bare Ru(0001), surface Ru atom (bonded to 9 Ru, and to 2 C and Cr of the adsorbate; 0.2 Å above the adsorbate-free surface's top heavy atom; one of 3 alike) beside intact adsorbed Cr(CO)6, coverage 0.99 per nm² by r2SCAN ΔSCF on r2SCAN+rVV10 geometries (remark: its lab check passed, but had no case like this; at best metastable, as a reacted form is lower) => EB(Ru 3d5/2) (EF = 0, calibrated to one experimental line) 279.71 eV, EB(Ru 3d5/2) − EB(substrate Ru 3d5/2) -0.28 eV, Ru 3d5/2 BE shift from the substrate line (initial-state part only) -0.25 eV, final-state term of ΔEB(Ru 3d5/2) relative to the substrate peak -0.03 eV